DFT results

## V4ZnSi7 in C2/c
r2SCAN results
ρ: 5.07 g/cm3
ΔE vs. competing phases: 72 meV per atom
cohesive energy Ec: 4.77 eV atom⁻¹
electronic DOS g(EF): 0.42 per eV per atom

## NaWO3 in P-1
r2SCAN results
ρ: 7.25 g/cm3
ΔE vs. competing phases: 37 meV per atom
cohesive energy Ec: 5.77 eV atom⁻¹
electronic DOS g(EF): 0.15 per eV per atom

## Ca2YbCd2As2Se2 in R-3m
r2SCAN results
ρ: 5.81 g/cm3
ΔE vs. competing phases: 23 meV per atom
cohesive energy Ec: 3.54 eV atom⁻¹

## BaSr4ZnBeTiN6 in P4/nmm
r2SCAN results
ρ: 4.67 g/cm3
ΔE vs. competing phases: 34 meV per atom
cohesive energy Ec: 4.46 eV atom⁻¹

## CuNbMo2Se6 in Cmc21
r2SCAN+rVV10 results
ρ: 6.82 g/cm3
ΔE vs. competing phases: 12 meV per atom
cohesive energy Ec: 4.66 eV atom⁻¹

## NdGaCl4 in I41/amd
r2SCAN+rVV10 results
ρ: 3.71 g/cm3
ΔE vs. competing phases: 135 meV per atom

## LiMg2AlTe4 in Pmn21
r2SCAN+rVV10 results
ρ: 3.89 g/cm3
ΔE vs. competing phases: 4 meV per atom
cohesive energy Ec: 3.30 eV atom⁻¹

## Ba8Sr7Ca8EuMo8O48 in P1
HSEsol results
ρ: 5.58 g/cm3
ΔE vs. competing phases: 9 meV per atom

## TiNb3O6 in R-3
r2SCAN results
ρ: 5.37 g/cm3
ΔE vs. competing phases: -53 meV per atom
cohesive energy Ec: 6.89 eV atom⁻¹

## LaYO2(O2) in Cm
r2SCAN results
ρ: 5.71 g/cm3
ΔE vs. competing phases: 28 meV per atom
cohesive energy Ec: 6.39 eV atom⁻¹

## Sr2La2Bi3 in R-3m
r2SCAN+rVV10 results
ρ: 6.25 g/cm3
ΔE vs. competing phases: 124 meV per atom
cohesive energy Ec: 3.91 eV atom⁻¹
electronic DOS g(EF): 0.05 per eV per atom

## Ta2SiTe4 in P21/c
r2SCAN+rVV10 results
ρ: 8.30 g/cm3
ΔE vs. competing phases: -22 meV per atom
cohesive energy Ec: 4.95 eV atom⁻¹